Calculated properties

HSE run on near-interfacial V_O in an amorphous La2O3/SiO2 bilayer, both layers amorphous, 1.5 Å into the amorphous La2O3 from interface 2, at a site bonded to 4 La (remark: one site in one model; the glass itself may hold the carrier; a lower electronic state wasn't relaxed; the defect moves or rebonds away from this site; not converged with the cell's size; this method missed its lab check) finished: transition level above valence band of amorphous La2O3 (0/-1) = 3.94 eV, transition level below conduction band of amorphous La2O3 (0/-1) = 0.78 eV, transition level above valence band of amorphous SiO2 (0/-1) = 6.08 eV, transition level below conduction band of amorphous SiO2 (0/-1) = 1.39 eV